DFT results

r2SCAN meta-GGA predicts that the (111) surface of SrPt2InGe (P4/nmm) has a workfunction of 3.61 eV. r2SCAN+rVV10 predicts that the (1 1 2) surface plane of zinc thiogallate (P4̄2m) has an E_surf of 0.77 J/m². the study of doping limits (r2SCAN+rVV10, against HSE06's band edges) predicts that Pb2TeSe (R-3m) has an E_C − E_F at the n-type doping limit of -0.09 eV and a p-type doping limit relative to the valence band maximum of -0.26 eV. r2SCAN+rVV10 predicts that the (1 0 0) surface plane of C₂HN₇O₆ (P2₁/c) has an E_surf of 0.21 J/m². r2SCAN+rVV10 predicts that Sc6SbSe5 (C2/m) has a calculated bandgap of 0.00 eV. r2SCAN meta-GGA gives PtFeSb₄ (P2/m) a maximum magnetic moment on an individual atom of 1.58 Bohr magnetons, a volume magnetization μ_0M of 0.00 T, a magnitude of the spin polarization at the Fermi level of 0.00 % and an energy change from FM to the most stable non-FM ordering of -16 meV per magnetic atom. r2SCAN, against HSE06's band edges predicts that interstitial O in Ca3MgO4 (Cmmm) has a donor ionisation energy (E_C − E_D) of 5.47 eV, an acceptor transition level relative to the valence band maximum of 3.11 eV and a distance of the deepest charge transition level from the closer band edge of 2.50 eV. r2SCAN meta-GGA predicts that BeOsMo (Pnma) has a volume of 12.4 Å³/atom.